## a-InGaZnO₄ cooled at a rate of 270 × 10¹² K/s, O atom (bonded to 2 In and 2 Zn; 3.20 Å from the defect) at interstitial H (charge +1; as a hydroxyl; nearest metals Ga at 2.4 Å, In at 2.6 Å, In at 2.8 Å, Zn at 2.9 Å and Ga at 3.1 Å)
LAK on r2SCAN geometries results
remark: such values missed their lab check; a learned potential made the glass
C_Q(¹⁷O): -2.20 MHz